a platinum adatom on copper (100) was studied in r²SCAN+rVV10, where its energy change on exchange with a surface atom equals -0.555 eV.